Within GFN1-xTB (tight binding), B3N2P in Cmcm (remark: doubtful: the cell and its end members may not have kept one structure) is found to have an energy of mixing from BN and BP in the P63/mmc structure of 194.8 meV/atom. Within DFT (r2SCAN), B3NP2 in Cmcm (remark: doubtful: it includes the strain energy of another functional's geometry) is found to have an energy of mixing from BN and BP in the P63/mmc structure of 159.6 meV/atom.